Compound  Space group  Functional  Result
Sr3In3Al  C2/m  DFT (r2SCAN)  stiffness matrix element C44 32.0 GPa; stiffness matrix element C55 23.3 GPa; stiffness matrix element C66 17.6 GPa; stiffness matrix element C15 -2.7 GPa; stiffness matrix element C25 4.1 GPa; stiffness matrix element C35 -2.4 GPa
LiMgHf2Rh4  R-3m  DFT (r2SCAN)  mean Bader charge on lithium atoms 0.85 e; mean Bader charge on magnesium atoms 1.58 e; mean Bader charge on hafnium atoms 1.65 e; mean Bader charge on rhodium atoms -1.43 e
Sc2Cu2Bi  P4/mbm  DFT (r2SCAN)  ρλ product along the least favorable axis 46.9 ×10⁻¹⁶ Ω m²
RbK2GdNb2O8  P-3m1  DFT (r2SCAN)  Nb-site V_zz -5.96 ×10²¹ V/m²; η_Q(Nb) 0.00; magnitude of e²qQ/h at the Nb site 46.1 MHz; highest-frequency Nb NQR line 7.68 MHz
BaMgWF7  P21/c  r2SCAN+U  volume 13.8 A^3/atom
BiMn3O8  P4332  r2SCAN+U  minimum manganese–oxygen bond distance d_min 1.89 Å; minimum bismuth–oxygen bond distance d_min 2.29 Å
Er6MnTe2  P-62m  r2SCAN+rVV10  Drude plasma frequency 1.79 eV; RMS Fermi velocity 2.55 ×10⁵ m/s; interconnect figure of merit ρλ 45.9 ×10⁻¹⁶ Ω m²; ω_p,min 1.50 eV; highest plasma frequency ω_p in any direction 2.27 eV; figure of merit ρλ along the optimal transport axis 30.4 ×10⁻¹⁶ Ω m²
C36H16F10O2  P-1  r2SCAN+rVV10  E above hull 266 meV atom⁻¹; cohesive energy 5.53 eV/atom; calculated density 1.76 g/cm³